| compound | system | method | remark | result |
|---|---|---|---|---|
| amorphous phase of In-Ga-Zn-O with 2:3:1 cation stoichiometry | O atom (bonded to 3 In and 1 Ga at 1.98 to 2.29 Å), non-defective cell, melt-quench realization 4 | LAK on r2SCAN geometries | such values missed their lab check; a learned potential made the glass | C_Q (e²qQ/h) of ¹⁷O -0.72 MHz |
| amorphous phase of In-Ga-Zn-O with 5:1:3 cation stoichiometry | O atom (bonded to 3 In and 1 Zn; 3.36 Å from the defect) at an O vacancy holding one H (charge -1; as H on metal; the missing O was bonded to 4 In; nearest metals In at 1.7 Å, In at 1.8 Å, In at 2.2 Å, In at 2.4 Å and Zn at 3.2 Å) | LAK on r2SCAN geometries | such values missed their lab check; a learned potential made the glass; it may ionize in a larger cell; metals trap two of the electrons, and in HSE06 such forms are almost never as stable as charge +1 | C_Q (e²qQ/h) of ¹⁷O 1.25 MHz |
| amorphous phase of In-Ga-Zn-O with 1:4:1 cation stoichiometry | O atom (bonded to 1 In and 2 Ga at 1.82 to 2.10 Å) (the higher in coupling of 2 such), non-defective cell, melt-quench realization 4 | r2SCAN with semicore states | such values missed their lab check; a learned potential made the glass | C_Q (e²qQ/h) of ¹⁷O 6.20 MHz |
| amorphous InGaZnO4 of low density (5.53 g/cm³) | O atom (bonded to 3 In and 1 Zn; 3.21 Å from the defect) at an O vacancy with one H 3.2 Å away (charge -1; as H on metal; the missing O was bonded to 3 In and 1 Ga; the metals nearest to the vacant site are Zn at 1.4 Å, In at 1.8 Å, In at 2.3 Å, Ga at 3.0 Å and Ga at 3.5 Å) | HSE06 on r2SCAN geometries | such values missed their lab check; a learned potential made the glass; metals trap two of the electrons, and in HSE06 such forms are almost never as stable as charge +1; includes a lasting rearrangement of the glass | C_Q (e²qQ/h) of ¹⁷O -1.85 MHz |
| amorphous InZnO_x (In/Zn = 1/1) | O atom (bonded to 2 In and 2 Zn at 2.08 to 2.12 Å), non-defective cell, melt-quench realization 5 | LAK on r2SCAN geometries | such values missed their lab check; a learned potential made the glass | C_Q (e²qQ/h) of ¹⁷O 2.38 MHz |
| amorphous InZnO_x (In/Zn = 2/1) | O atom (bonded to 4 In at 2.14 to 2.17 Å), non-defective cell, melt-quench realization 5 | r2SCAN with semicore states | such values missed their lab check; a learned potential made the glass; the sign means little, as η is near 1 | C_Q (e²qQ/h) of ¹⁷O -1.81 MHz |
| Ga2O3 (amorphous) | O atom (bonded to 3 Ga; to 4 Ga without the defect; 3.41 Å from the defect) at interstitial H (charge -1; as a hydroxyl; nearest metals Ga at 2.5 Å, Ga at 2.5 Å, Ga at 2.7 Å, Ga at 2.9 Å and Ga at 3.1 Å) | r²SCAN | such values missed their lab check; a learned potential made the glass; metals trap two of the electrons | C_Q (e²qQ/h) of ¹⁷O 5.65 MHz; η (EFG) 0.25 |
| amorphous phase of In-Ga-Zn-O with 3:1:1 cation stoichiometry | O atom (bonded to 2 In and 1 Ga; 2.87 Å from the defect) at an O vacancy (charge +2; the missing O was bonded to 3 In and 1 Zn; nearest metals In at 2.2 Å, In at 2.4 Å, Zn at 2.7 Å, In at 2.7 Å and Zn at 2.9 Å) | HSE06 on r2SCAN geometries | such values missed their lab check; a learned potential made the glass | C_Q (e²qQ/h) of ¹⁷O -4.23 MHz |